Simulation summary

Task: estimate the HSE06+D3 result for CaCsGaTe3 [Cmcm].
Answer: magnetic moment per atom 0.00 Bohr magnetons per atom

Q: What does r2SCAN give for Ba2PbHfO6 [R-3]?
A: The magnetic moment per atom is 0.00 Bohr magnetons per atom.

Q: What does r2SCAN give for Rb2Zn2ThSeS4 [Cmcm]?
A: The magnetic moment per atom is 0.00 Bohr magnetons per atom.

Q: What does HSE06 give for chalcopyrite zinc silicon diarsenide [I-42d]?
A: The magnetic moment per atom is 0.00 Bohr magnetons per atom.